First-principles data

Crystal & Symmetry & System & Functional & Electronic density of states near the Fermi level (within about 0.4 eV) [states/eV per atom] \\
\hline
Al$_2$Cu & Cmcm & V$_{Cu}^{×}$, supercell size: 36 atoms & DFT-PBEsol & 0.340 \\